First-principles data

Formula  Space group  Method  Computed band gap E_g [eV]
orthorhombic Cs2Ag2HfSe4  C222  HSE  2.7